Computed values

Task: estimate the SevenNet-l3i5 (machine-learned potential) result for AlPTe₃Se (#1).
Answer: enthalpy of formation -0.18 eV atom⁻¹

Task: estimate the vdW-DF2 result for NbWCN (#109).
Answer: enthalpy of formation -0.26 eV atom⁻¹

Experiment gives unstrained CaO (NaCl type, Fm-3m) a smallest direct gap of 6.88 eV (single crystal, 2 K, direct gap at X point).
Task: estimate the PBEsol0 result for CaO (+2% biaxial strain in the (110) plane, other dimensions held).
Answer: calculated direct gap Eg,dir 6.364 eV, E_strain 9.656 meV atom⁻¹ and average in-plane normal stress (+ tensile, − compressive) 5.460 GPa

Q: What does HSE06 give for GaAl2B2As5 (R3m)?
A: The calculated direct gap Eg,dir is 1.059 eV and the hole effective mass mh* harmonically averaged over directions is 0.213 m_0.

Task: estimate the r²SCAN result for In₂GaTe₃ (#164) (+2% biaxial strain in the (0001) plane) (remark: doubtful).
Answer: E_strain 4.147 meV atom⁻¹

Q: What does vdW-DF2 give for Ag2HfCl6 (P-31m)?
A: The enthalpy of formation is -1.49 eV atom⁻¹.

Task: estimate the N12 result for HfAu₂ (#191).
Answer: DOS near EF (about ±0.2 eV) 0.486 states/eV per atom and average band velocity magnitude at EF 6.117 10⁵ m/s

Task: estimate the MACE-MPA-0 (machine-learned potential) result for WMo₂Cr (#216) (-2.25% biaxial strain in the (001) plane, other dimensions held) (remark: without LO-TO splitting).
Answer: top zone-centre optical mode 292 cm^-1